Simulation summary

At the phonons alone in r2SCAN, at 300 K level, BeNi3Zn2 [P4/mmm] shows an electronic mean free path ℓ at T = 300 K from r²SCAN, with any spin–orbit coupling correction included of 23.1 nm and an intrinsic (phonon-limited) resistivity ρ_e-ph at T = 300 K (r²SCAN plus SOC correction, if any) of 5.09 μΩ-cm.